DFT results

orthorhombic LaYO3; a learned potential, harmonic, on a structure that the potential relaxed and DFT didn't; minimum optical mode frequency at Γ from a machine-learning force field (MLFF, imaginary modes negative) 73 cm⁻¹; highest zone-centre mode wavenumber from an ML force field neglecting LO/TO splitting 621 cm⁻¹; lowest phonon frequency at cell-doubling wavevectors from a machine-learning potential (negative if imaginary) -6 cm⁻¹; phonon ω_max (MLIP) 621 cm⁻¹
NF3 (P63mc); a learned potential, harmonic, on a structure that the potential relaxed and DFT didn't; minimum optical mode frequency at Γ from a machine-learning force field (MLFF, imaginary modes negative) 7 cm⁻¹; highest zone-centre mode wavenumber from an ML force field neglecting LO/TO splitting 1053 cm⁻¹; lowest phonon frequency at cell-doubling wavevectors from a machine-learning potential (negative if imaginary) 20 cm⁻¹; most negative phonon frequency (MLIP, 0 if no imaginary modes) 0 cm⁻¹; phonon ω_max (MLIP) 1054 cm⁻¹; average phonon frequency from a machine-learning interatomic potential 405 cm⁻¹